Crystal, Space group, Case, Functional, Remark, Result
Ge-Ge bond cleavage by F⁻ in the germanium cluster model Ge(GeH3)(OH)2-GeH3 in water, -, "4 further explicit waters, etchant at 1 mol/L, associative path", ωB97M-V/C-PCM//B3LYP-D4, this method missed its lab check; the change with temperature is unreliable; ωB97M-V's barriers for Ge and SiGe are far above those from measured etch rates, log10 of the pseudo-first-order Eyring rate constant per bond in s⁻¹ at 80 °C and 1 mol/L etchant -2.8
cubic rhodium aluminide, Pm-3m, "vacancy-mediated zirconium diffusion, on Al's site, paired with a vacancy of Al, rich limits set by the pure elements or spontaneous vacancies, ignoring other compounds", RPBE on r2SCAN geometries, the same calculation in r2SCAN missed its lab check; diffusion in real samples may be far faster, Q with thermal equilibrium vacancies (Rh-rich limit) 2.07 eV; Q with thermal equilibrium vacancies (Al-rich limit) 3.66 eV
third transition state in the aqueous cleavage of the Si-O bond of Si(OH)F2-OSi(OH)3 (a cluster model of SiO2) by F⁻ with NH4⁺, -, "3 further explicit waters, etchant at 1 mol/L, its parts already together, associative path; at this point: 3 H transfers", ωB97M-V/SMD//B3LYP-D4, -, Wiberg bond index (WBI) for the Si-O bond to the departing group 0.47; charge of the central Si in Knizia's intrinsic atomic orbital scheme 1.92 e; partial charge on the leaving oxygen from intrinsic atomic orbital analysis -1.00 e
clean β-Si3N4(0001) slab, -, "surface Si atom (bonded to 3 N, and to O of the adsorbate; 0.3 Å below the adsorbate-free surface's top heavy atom; Si-N 1.69 to 1.78 Å, Si-adsorbate O 1.68 Å) beside intact adsorbed Mo(CO)6, coverage 0.67 per nm²", PBEsol ΔSCF on r2SCAN+rVV10 geometries, "its lab check passed, but had no case like this; the surface is metastable, as it has a lower form; at best metastable, as a reacted form is lower", "Si 2p3/2 BE (vs. E_vac of the adsorbate-free surface, one-point calibration to experiment) 107.75 eV; XPS chemical shift of Si 2p3/2 from the substrate component 1.03 eV"